{"compound": "Sb₂Te₃ (antimony telluride)", "system": "PKA on the Te sublattice, tetradymite-type host, struck atom bonded to 6 Sb, 140-atom supercell, 0 K, lattice from r2SCAN+rVV10, kick about 3° from [112̄0], 45° from a neighbour bond, straight-line path 0.2 Å from the Te atom 4.3 Å ahead", "method": "r2SCAN molecular dynamics", "max. KE of any other atom (E_PKA = 22.6 eV) [eV]": 12.2, "max. KE of any other atom (E_PKA = 24.8 eV) [eV]": 14.2}
{"compound": "WS₂ (tungsten disulfide)", "system": "PKA on the S sublattice, 2H polytype, coordinated by 3 W, 150-atom supercell, T = 0 K, r2SCAN+rVV10 lattice parameters, recoil direction about 3° from [101̄0] and 65° from the direction to a bonded neighbor, impact parameter 1.4 Å with the W atom 3.7 Å ahead", "method": "r2SCAN molecular dynamics", "max. KE of any other atom (E_PKA = 6.91 eV) [eV]": 1.0, "max. KE of any other atom (E_PKA = 9.95 eV) [eV]": 1.2, "max. KE of any other atom (E_PKA = 11.9 eV) [eV]": 1.1, "max. KE of any other atom (E_PKA = 14.3 eV) [eV]": 2.3, "max. KE of any other atom (E_PKA = 17.2 eV) [eV]": 5.5, "max. KE of any other atom (E_PKA = 20.6 eV) [eV]": 4.2}
{"compound": "InGaAs₂", "system": "PKA on the Ga sublattice, CuAu-ordered zinc-blende lattice, recoiling atom coordinated by 4 As, 144-atom supercell at 0 K, launched roughly 3° away from [111] (5° from the nearest bonded neighbour), 0.2 Å impact parameter on the As atom 2.5 Å ahead", "method": "r2SCAN molecular dynamics", "max. KE of any other atom (E_PKA = 6.91 eV) [eV]": 4.7, "max. KE of any other atom (E_PKA = 8.29 eV) [eV]": 5.9, "max. KE of any other atom (E_PKA = 9.95 eV) [eV]": 7.2, "max. KE of any other atom (E_PKA = 11.9 eV) [eV]": 8.9, "max. KE of any other atom (E_PKA = 13.1 eV) [eV]": 9.9, "max. KE of any other atom (E_PKA = 14.3 eV) [eV]": 11.0}